Simulation summary

With MACE-MPA-0 (machine-learned potential), we obtain for WTiO₅ in I4mm, #107 an atomic volume of 18.0 Å3/atom.
Calculations on YHfCoNi in Pmc21 with SevenNet-0 (machine-learned potential) yield an atomic volume of 17.9 Å3/atom.